First-principles data

With TASK, we obtain for Si on Ga's site with added H near the interface of Al2O3 on cation-terminated In0.5Ga0.5As(001) (3.7 Å into the In0.5Ga0.5As from interface 1, the upper cation-terminated (001) face of In0.5Ga0.5As against Al2O3) (remark: one site in one model; one charge is only metastable; the same calculation in HSE06 missed its lab check) an energy of the +1/0 transition level relative to the valence-band edge of In₀.₅Ga₀.₅As of -0.36 eV.